DFT results

* hexagonal gadolinium indate, temperature: 400: Boltzmann equation in PBEsol mean width of the phonons, as a share of their frequency, at 400 K by the Boltzmann equation in PBEsol 2.81 %, share of the lattice thermal conductivity that is tunnelling between modes at 400 K by the Boltzmann equation in PBEsol 6.99 %